Q: What does r2SCAN+rVV10 give for HBr₃ [P1̄, #2]?
A: The effective mass of electrons is 0.43 m0.

Task: estimate the r²SCAN result for Ca₂N₂Se [P1̄, #2].
Answer: effective mass of electrons 0.96 m0

Task: estimate the r²SCAN result for Zn₃Cs₂SiP₄ [C222, #21].
Answer: effective mass of electrons 0.29 m0

Task: estimate the r2SCAN+rVV10 result for Rb8OBr3Cl3 [R-3m].
Answer: effective mass of electrons 0.53 m0

Q: What does r²SCAN give for AgYSrS₃ [C2/m, #12]?
A: The effective mass of electrons is 0.46 m0.

Task: estimate the r²SCAN result for InCo₂Nb₂Sb [I4̄2d, #122].
Answer: effective mass of electrons 1.40 m0

Task: estimate the r2SCAN+rVV10 result for TlCl2 [I41/a].
Answer: effective mass of electrons 1.30 m0

Task: estimate the r2SCAN+rVV10 result for C₁₁H₁₉NO₄ [P1, #1].
Answer: effective mass of electrons 5.10 m0